zirconium molybdenum germanide (ZrMoGe) (space group Pnma)
functional: DFT (r2SCAN)
reflectance at a wavelength of 450 nm: 51 %
reflectance at a wavelength of 550 nm: 52 %
reflectance at a wavelength of 633 nm: 52 %
reflectance at a wavelength of 650 nm: 52 %

ordered Ta₀.₅Nb₀.₅Al (space group P4/mmm)
functional: DFT (r2SCAN)
reflectance at a wavelength of 450 nm: 47 %
reflectance at a wavelength of 550 nm: 58 %
reflectance at a wavelength of 633 nm: 60 %
reflectance at a wavelength of 650 nm: 61 %

La₆As₃P₂S (space group C2/m)
functional: r2SCAN+rVV10
reflectance at a wavelength of 450 nm: 30 %
reflectance at a wavelength of 550 nm: 30 %
reflectance at a wavelength of 633 nm: 32 %
reflectance at a wavelength of 650 nm: 32 %

Y₂RuZn₂ intermetallic (space group Immm)
functional: DFT (r2SCAN)
reflectance at a wavelength of 450 nm: 48 %
reflectance at a wavelength of 550 nm: 48 %
reflectance at a wavelength of 633 nm: 50 %
reflectance at a wavelength of 650 nm: 50 %

Y₂Ru₃Ir intermetallic (space group P6₃/mmc)
functional: DFT (r2SCAN)
reflectance at a wavelength of 450 nm: 59 %
reflectance at a wavelength of 550 nm: 64 %
reflectance at a wavelength of 633 nm: 65 %
reflectance at a wavelength of 650 nm: 65 %

Mg₅Sn₆ intermetallic (space group C2/m)
functional: DFT (r2SCAN)
reflectance at a wavelength of 450 nm: 71 %
reflectance at a wavelength of 550 nm: 66 %
reflectance at a wavelength of 633 nm: 67 %
reflectance at a wavelength of 650 nm: 67 %

Y₄SbAs₂Se (space group P2/m)
functional: r2SCAN+rVV10
reflectance at a wavelength of 450 nm: 34 %
reflectance at a wavelength of 550 nm: 32 %
reflectance at a wavelength of 633 nm: 30 %
reflectance at a wavelength of 650 nm: 30 %

zirconium ruthenium aluminum silicide (Zr₂Ru₅AlSi₂) (space group P4/mbm)
functional: DFT (r2SCAN)
reflectance at a wavelength of 450 nm: 51 %
reflectance at a wavelength of 550 nm: 49 %
reflectance at a wavelength of 633 nm: 53 %
reflectance at a wavelength of 650 nm: 52 %

ruthenium aluminum arsenide (Ru₂AlAs) (space group P4/mmm)
functional: DFT (r2SCAN)
reflectance at a wavelength of 450 nm: 58 %
reflectance at a wavelength of 550 nm: 51 %
reflectance at a wavelength of 633 nm: 49 %
reflectance at a wavelength of 650 nm: 49 %

VFeAu intermetallic (space group I4mm)
functional: DFT (r2SCAN)
reflectance at a wavelength of 450 nm: 51 %
reflectance at a wavelength of 550 nm: 59 %
reflectance at a wavelength of 633 nm: 57 %
reflectance at a wavelength of 650 nm: 56 %

LaCo₂Cu intermetallic (space group R-3m)
functional: DFT (r2SCAN)
reflectance at a wavelength of 450 nm: 53 %
reflectance at a wavelength of 550 nm: 59 %
reflectance at a wavelength of 633 nm: 57 %
reflectance at a wavelength of 650 nm: 57 %

Pd₃Au₈ intermetallic (space group C2/m)
functional: DFT (r2SCAN)
reflectance at a wavelength of 450 nm: 51 %
reflectance at a wavelength of 550 nm: 56 %
reflectance at a wavelength of 633 nm: 60 %
reflectance at a wavelength of 650 nm: 61 %

MgHfIr₂ intermetallic (space group Fm-3m)
functional: DFT (r2SCAN)
reflectance at a wavelength of 450 nm: 44 %
reflectance at a wavelength of 550 nm: 53 %
reflectance at a wavelength of 633 nm: 67 %
reflectance at a wavelength of 650 nm: 68 %

Ba3Mg4Zn4 (space group Immm)
functional: DFT (r2SCAN)
reflectance at a wavelength of 450 nm: 67 %
reflectance at a wavelength of 550 nm: 72 %
reflectance at a wavelength of 633 nm: 68 %
reflectance at a wavelength of 650 nm: 68 %

Li3PrSb2 (space group P-3m1)
functional: DFT (r2SCAN)
reflectance at a wavelength of 450 nm: 40 %
reflectance at a wavelength of 550 nm: 38 %
reflectance at a wavelength of 633 nm: 41 %
reflectance at a wavelength of 650 nm: 42 %

TiNbPt₂ intermetallic (space group P4/mmm)
functional: DFT (r2SCAN)
reflectance at a wavelength of 450 nm: 53 %
reflectance at a wavelength of 550 nm: 59 %
reflectance at a wavelength of 633 nm: 64 %
reflectance at a wavelength of 650 nm: 64 %

calcium palladium phosphide (CaPdP) (space group Pmc2₁)
functional: DFT (r2SCAN)
reflectance at a wavelength of 450 nm: 47 %
reflectance at a wavelength of 550 nm: 47 %
reflectance at a wavelength of 633 nm: 45 %
reflectance at a wavelength of 650 nm: 46 %

La3Pt3Ga8 (space group C2/m)
functional: DFT (r2SCAN)
reflectance at a wavelength of 450 nm: 56 %
reflectance at a wavelength of 550 nm: 58 %
reflectance at a wavelength of 633 nm: 59 %
reflectance at a wavelength of 650 nm: 60 %

BaRh2GeP (space group I4mm)
functional: DFT (r2SCAN)
reflectance at a wavelength of 450 nm: 36 %
reflectance at a wavelength of 550 nm: 45 %
reflectance at a wavelength of 633 nm: 43 %
reflectance at a wavelength of 650 nm: 44 %

Zr₂CuAl₈ intermetallic (space group P4/mmm)
functional: DFT (r2SCAN)
reflectance at a wavelength of 450 nm: 53 %
reflectance at a wavelength of 550 nm: 50 %
reflectance at a wavelength of 633 nm: 55 %
reflectance at a wavelength of 650 nm: 56 %

MgHf₂Zr₃ intermetallic (space group P4/mmm)
functional: DFT (r2SCAN)
reflectance at a wavelength of 450 nm: 56 %
reflectance at a wavelength of 550 nm: 58 %
reflectance at a wavelength of 633 nm: 59 %
reflectance at a wavelength of 650 nm: 59 %

ZrPd₆Au₅ intermetallic (space group Cmmm)
functional: DFT (r2SCAN)
reflectance at a wavelength of 450 nm: 59 %
reflectance at a wavelength of 550 nm: 59 %
reflectance at a wavelength of 633 nm: 58 %
reflectance at a wavelength of 650 nm: 58 %

Zr₄NiAu intermetallic (space group P4/mcc)
functional: DFT (r2SCAN)
reflectance at a wavelength of 450 nm: 53 %
reflectance at a wavelength of 550 nm: 60 %
reflectance at a wavelength of 633 nm: 64 %
reflectance at a wavelength of 650 nm: 65 %

zirconium gold germanide (ZrAuGe) (space group Pnma)
functional: DFT (r2SCAN)
reflectance at a wavelength of 450 nm: 50 %
reflectance at a wavelength of 550 nm: 50 %
reflectance at a wavelength of 633 nm: 51 %
reflectance at a wavelength of 650 nm: 51 %